Simulation summary

Task: estimate the r²SCAN result for Li2BaAl2Ge2 (space group R-3m, No. 166).
Answer: ΔE_f -0.48 eV/atom

Task: estimate the r²SCAN+rVV10 shifted to the HSE06 gap result for Ba8AuSb5 (space group I-4, No. 82).
Answer: ordinary refractive index at 589 nm 3.66 and refractive index at 589 nm for light polarized along c 3.59